{"compound": "ordered Hf0.5Zr0.5O2", "space_group": "Pc, no. 7", "system": "pair made of a substitutional La impurity at the Hf site and a substitutional W impurity at the Hf site (LaHf–WHf), polar orthorhombic phase, Hf and Zr in alternate (001) planes, charge +1, atom: W with 7 O at 1.81 to 2.23 Å, part of the defect", "method": "HSE06 ΔSCF on r2SCAN geometries", "remark": "such values missed their lab check, which had only other elements", "core-level W 4f binding-energy shift (relative to W on Hf's site at charge +2) [eV]": -0.18}
{"compound": "a-HfO2/1L-WSe2 heterostructure", "system": "W atom (bonded to 5 Se at 2.47 to 2.52 Å; 2.9 Å from the defect's centre; 3.0 Å into the monolayer WSe2 from the other interface) at a Se vacancy with added 2 F (charge -1; spin moment 1 μB; 1.3 Å into the monolayer WSe2 from the interface) in a stack", "method": "HSE06 ΔSCF on HSE06+D3(BJ) geometries", "remark": "atoms' shifts narrowly missed their lab check; one small model of the interface; the mean of any spin-split line", "core-level W 4f binding-energy shift (relative to the mean line inside the monolayer WSe2 without the defect) [eV]": -0.42}